Simulation summary

With LAK on r²SCAN+rVV10 geometries, we obtain for HfS2 (P-3m1) with Ta on 11.1% of the Hf sites (1.7×10²¹ cm⁻³) (bulk layered crystal, periodic array of neutral dopants, at the undoped r2SCAN+rVV10 lattice, no spin-orbit coupling) (remark: the same calculation in HSE06 missed its lab check) a conductivity effective mass along c (pristine host, rigid-band model, same electron density) of 8.10 m0 and a m_opt,⊥c (undoped host, RBA, matched electron concentration) of 0.517 m0.
Calculations on the reaction ZrCl4* + AlH3* → AlH3Cl* + ZrCl3* on Al-terminated D023-ZrAl3(110) with r²SCAN+rVV10//rev-vdW-DF2 (remark: the same calculation in rev-vdW-DF2 missed its lab check) yield an activation barrier with respect to the separately adsorbed reactants of 1.35 eV.
With r²SCAN, we obtain for C on O's site with added H near the interface of amorphous HfO2 on amorphous InGaZn4O7 (3.7 Å into the amorphous InGaZn4O7 from interface 1) (remark: one site in one model; includes a wider rearrangement of the stack; the passivant doesn't stay bonded at the defect; an unsure charge correction; not checked against measurements) an energy released on binding a free H atom, with the defect in charge state +5 both before and after of 6.60 eV.
With optB86b-vdW on r²SCAN geometries, we obtain for rhenium diffusion via vacancies in rhodium aluminide (RhAl) (Pm-3m) (Rh-site substitutional–vacancy pair, vacancy also on the Rh site) (remark: not checked against measurements; activation energies built on it missed their lab check) a migration barrier in all three dimensions of 4.29 eV and a highest saddle-point energy for solute jumps, relative to the most stable solute–vacancy pair of 4.29 eV.
Calculations on the (354) surface of Co (Fm-3m) (unreconstructed, vicinal to (111)) with RPBE on rescaled PBEsol geometries (remark: not checked against measurements) yield a surface energy per unit area of 2.1 J/m². As measured, Co (Fm-3m) has a mean surface energy of 2.282 J/m² (high temperature, near melting point).
Calculations on one impact of a neutral 25 eV Ar atom on AlN(0001) with every top Al capped, three quarters by NH2 and one quarter by NH3 (normal incidence, trajectory passing 0.88 Å from a H atom 0.5 Å above the top and 0.77 Å from a H atom 0.3 Å above the top, slab at 0 K, depth measured down from the host's highest atom, negative above it) with r²SCAN molecular dynamics (remark: the total energy wasn't well conserved; one trajectory, not a mean) yield a projectile's kinetic energy 1.2 fs into the simulation of 25.02 eV, a projectile's kinetic energy 7.1 fs into the simulation of 24.75 eV, a projectile's kinetic energy 13 fs into the simulation of 22.35 eV, a projectile's kinetic energy 20.4 fs into the simulation of 11.19 eV, a projectile's kinetic energy 35.5 fs into the simulation of 0.91 eV and a projectile's kinetic energy 71.1 fs into the simulation of 0.39 eV.
With r²SCAN, we obtain for the (310) surface of Si (Fd-3m) (18.1 Å slab, with a stepped cut in a cell of 10.18 × 10.18 Å at 115°, on one of the slab's two faces, for the Si atom 0.24 Å below the outermost atom) a Bader charge of -0.37 e and a minimum Si-Si distance of 2.306 Å.
With rev-vdW-DF2, we obtain for the reaction HI* → H* + I* on Mo(110) precovered with 4.5 N(CH3)2 per nm² (1.12 nm² cell) (remark: this method missed its lab check on clean surfaces' barriers; the layer rearranges into a higher form than its reference, and a lower one may exist; the clean surface was searched harder than the layer; the saddle is mainly another motion than the bond's breaking; the clean surface's value is doubtful) a transition-state energy relative to that on the clean surface, both referenced to the gas phase of 0.73 eV.
With r²SCAN+rVV10, we obtain for O-deficient, Ca-doped monoclinic ZrO2 (P21/c), 6.25% of cation sites holding Ca and 3.12% of O sites empty for charge neutrality (0% biaxial strain relative to the polar phase's (001) plane, lowest-energy orientation for this phase, one Zr30Ca2O62 SQS cell) a ρ of 5.621 g/cm3 and an effective frequency of the polar phonons of 348 cm^-1.
With binary-encounter-Bethe (BEB) theory on G0W0 levels//ωB97X-D3(BJ), we obtain for gaseous Co(CO)2(NO)(NMe3) (name: dicarbonyl(nitrosyl)(trimethylamine)cobalt) (remark: not checked against measurements; spin-contaminated) an electron-impact total ionization cross section (TICS) at 50 eV of 22.1 Å², an electron-impact total ionization cross section (TICS) at 70 eV of 24.3 Å², an electron-impact total ionization cross section (TICS) at 100 eV of 24.7 Å², an electron-impact total ionization cross section (TICS) at 200 eV of 21.1 Å², an electron-impact total ionization cross section (TICS) at 500 eV of 13.3 Å² and an electron-impact total ionization cross section (TICS) at 1000 eV of 8.30 Å².
Calculations on a Pca2_1 HfO2 (010) slab in vacuum (6 cation layers) (polar axis c, 2×1 cell, bare, doped with 1 Al for Hf and 1 interstitial H per 53 Å² cell, dopants in the second cation layer at the face with the higher vacuum level before doping) with r²SCAN+rVV10 (remark: not checked against measurements) yield a ⟨ECoN⟩ of Al of 5.8, a mean distance from Al to its bonded neighbours of 1.901 Å, an average atoms-in-molecules (AIM) charge on aluminum of 2.52 e, a shortest Al–H distance of 2.41 Å and a bond-vector change averaged over bonds far from the dopants of 0.10 Å.
With rev-vdW-DF2, we obtain for the band of the N-C stretch of CH2 bonded to C and N (mixed with the N-C stretch of CH3 bonded to N; the higher in wavenumber of 2 such; one mode per cell) at the reacting site before the step (O)2Hf(NEtMe)2* + H2O → (O)2Hf(NEtMe)(OH)* + HNEtMe (earlier: Hf(NEtMe)4 binds at O-H and loses NEtMe as HNEtMe, then the grafted group loses NEtMe as HNEtMe to another O-H) on amorphous SiO2 surface model (OH coverage = 4.1 nm⁻²) (in-plane cell area of 1.5 nm²) (remark: such values missed their lab check in r2SCAN+rVV10; one small patch, and a learned potential made the glass) a vibrational frequency in the harmonic approximation of 1134 cm^-1.